Calculated properties

C₁₉H₁₂O₂S₂ [#15] / r²SCAN with spin–orbit coupling / hole-band spin splitting 0.00 meV / valence-band spin-splitting coefficient α 0.00 eV Å / spin splitting of the conduction band 0.00 meV / CB spin-splitting coefficient α 0.00 eV Å
Cs6SrCl8 [R-3] / r²SCAN with spin–orbit coupling / hole-band spin splitting 0.00 meV / valence-band spin-splitting coefficient α 0.00 eV Å / spin splitting of the conduction band 0.00 meV / CB spin-splitting coefficient α 0.00 eV Å
N6 Na3 Np1 Th2 [#12] / r²SCAN with spin–orbit coupling / hole-band spin splitting 0.00 meV / valence-band spin-splitting coefficient α 0.00 eV Å / spin splitting of the conduction band 0.00 meV / CB spin-splitting coefficient α 0.00 eV Å
C7H17NO7S [P-1] / r²SCAN with spin–orbit coupling / hole-band spin splitting 0.00 meV / valence-band spin-splitting coefficient α 0.00 eV Å / spin splitting of the conduction band 0.00 meV / CB spin-splitting coefficient α 0.00 eV Å
Ga2 Po1 Se4 [#87] / r²SCAN with spin–orbit coupling / hole-band spin splitting 0.00 meV / valence-band spin-splitting coefficient α 0.00 eV Å / spin splitting of the conduction band 0.00 meV / CB spin-splitting coefficient α 0.00 eV Å
P [#164] / r²SCAN with spin–orbit coupling / hole-band spin splitting 0.00 meV / valence-band spin-splitting coefficient α 0.00 eV Å / spin splitting of the conduction band 0.00 meV / CB spin-splitting coefficient α 0.00 eV Å
Ga1 In1 O5 Sn1 [#10] / r²SCAN with spin–orbit coupling / hole-band spin splitting 0.00 meV / valence-band spin-splitting coefficient α 0.00 eV Å / spin splitting of the conduction band 0.00 meV / CB spin-splitting coefficient α 0.00 eV Å
C₁₂H₁₆AgBF₄N₄O₂ [#81] / r²SCAN with spin–orbit coupling / hole-band spin splitting 7 meV / valence-band spin-splitting coefficient α 0.06 eV Å / spin splitting of the conduction band 4 meV
C11H16Cl4 [P21] / r²SCAN with spin–orbit coupling / hole-band spin splitting 0.00 meV / spin splitting of the conduction band 1 meV
Cl2 P1 S4 Tl5 [#38] / r²SCAN with spin–orbit coupling / hole-band spin splitting 0.00 meV / spin splitting of the conduction band 0.00 meV / CB spin-splitting coefficient α 0.11 eV Å
F5 N2 Nb1 [#44] / r²SCAN with spin–orbit coupling / hole-band spin splitting 0.00 meV / spin splitting of the conduction band 0.00 meV
B3 O6 Sb1 [#5] / r²SCAN with spin–orbit coupling / hole-band spin splitting 10 meV / valence-band spin-splitting coefficient α 0.12 eV Å / spin splitting of the conduction band 17 meV / CB spin-splitting coefficient α 0.22 eV Å
C₂₄H₄₂Br₂N₂S₂Si₂ [#2] / r²SCAN with spin–orbit coupling / hole-band spin splitting 0.00 meV / valence-band spin-splitting coefficient α 0.00 eV Å / spin splitting of the conduction band 0.00 meV / CB spin-splitting coefficient α 0.00 eV Å
Cu1 In1 S1 Se2 Zr1 [#63] / r²SCAN with spin–orbit coupling / hole-band spin splitting 0.00 meV / valence-band spin-splitting coefficient α 0.00 eV Å / spin splitting of the conduction band 0.00 meV / CB spin-splitting coefficient α 0.00 eV Å
K3 P2 Sc1 [#72] / r²SCAN with spin–orbit coupling / hole-band spin splitting 0.00 meV / valence-band spin-splitting coefficient α 0.00 eV Å / spin splitting of the conduction band 0.00 meV / CB spin-splitting coefficient α 0.00 eV Å
BaH6F8 [P-62c] / r²SCAN with spin–orbit coupling / hole-band spin splitting 0.00 meV / spin splitting of the conduction band 0.00 meV